DFT results

Br$_{3}$CsSr(100) (Pnma) (t$_{film}$ = 8.4 Å) was studied in DFT-PBEsol, where its ionization energy equals 6.56 eV.

A 2D form of BiS$_{3}$Sb (Cm) (2 layers thick) was studied in PBE+D3(BJ), where its ionization energy equals 5.94 eV.

A 2D form of S$_{4}$Se$_{2}$W$_{3}$ (Cm) (3 layers thick) was studied in DFT (LDA) (remark: doubtful), where its ionization energy equals 4.63 eV.

The (11-20) surface of SnCdTe2 (R-3m) (8.7 Å film) was studied in optB88-vdW, where its ionization energy equals 4.64 eV.

The (11-20) surface of InBP2 (R3m) (7.3 Å film) was studied in DFT-PBEsol, where its ionization energy equals 5.01 eV.

Within r2SCAN+rVV10, Ga$_{2}$S$_{3}$(11-20) (R-3) (t$_{film}$ = 9.3 Å) (remark: doubtful: the cells may differ in a second way, such as a distortion that only some of them made, so their differences needn't come from the stated change) is found to have an ionization energy of 6.56 eV.

A (110) thin film of MgN$_{2}$Si (≈10-Å-thick layer, indices in the ordered crystal's lattice basis) was studied in DFT-PBE, where its ionization energy equals 5.31 eV.

Within HSE06@PBE, SSn(110) (Pnma) (t$_{film}$ = 9.4 Å) is found to have an ionization energy of 5.29 eV. Measurements on SSn (Pnma) find an ionisation energy of 4.71 eV (single crystal, 300 K, XPS).

A 2D form of Sb$_{2}$Se$_{2}$SnTe$_{2}$ (R3m) (1L) was studied in DFT (LDA) (remark: doubtful), where its ionization energy equals 5.37 eV.

wurtzite AlP(11-20) (P6$_{3}$mc) (t$_{film}$ = 9.7 Å) was studied in revTPSS, where its ionization energy equals 5.82 eV.

Within DFT-PBE, a sheet of WMoO6 (Pm) (1 layer) (remark: doubtful) is found to have an ionization energy of 8.11 eV.

Within DFT-PBE, AlAsGaN(11-20) (P3m1) (t$_{film}$ = 3.6 Å) is found to have an ionization energy of 5.34 eV.

Within revPBE, the (010) surface of Sc2GaN3 (Immm) (6.7 Å film) is found to have an ionization energy of 3.95 eV.

Within PBE+D3(BJ), a 2D form of 3R-MoSSe (1L) (remark: doubtful) is found to have an ionization energy of 5.97 eV.

Within DFT-PBEsol, the (010) surface of SnGeSi (Cm) (8.4 Å film, hydrogen-capped) is found to have an ionization energy of 4.59 eV.

GaP(110) (t$_{film}$ = 7.7 Å) was studied in MS2, where its ionization energy equals 5.63 eV. When it is measured, the ionisation energy is 5.98 eV (single crystal, (110) face, 1x1 surface).

Within PBE+D3(BJ), a sheet of In2SeS (P-3m1) (1 layer) (remark: doubtful) is found to have an ionization energy of 6.09 eV.

Within DFT-PBE, Cd$_{2}$SSe(11-20) (R3m) (t$_{film}$ = 6.3 Å) is found to have an ionization energy of 5.74 eV.

rock-salt CaSe(001) (Fm-3m) (t$_{film}$ = 5.9 Å) was studied in HSE06@PBE, where its ionization energy equals 5.49 eV.

Within DFT-PBEsol, a (001) thin film of HfO$_{2}$ (ca. 8 Å thick, outermost hafnium exchanged for germanium) is found to have an ionization energy of 7.05 eV.

A 2D form of BP (P-6m2) (1L) was studied in DFT (LDA), where its ionization energy equals 5.27 eV.

The (10-10) surface of Ga5AlN6 (P31m) (9.6 Å film) was studied in DFT-PBE, where its ionization energy equals 5.89 eV.

A 2D form of Janus PtSSe (2 layers thick) was studied in PBE+D3(BJ) (remark: doubtful), where its ionization energy equals 5.70 eV.

Within HSE06@PBE, a 2D form of GeSe$_{8}$Sn$_{3}$ (P2/m) (2 layers thick) is found to have an ionization energy of 6.29 eV.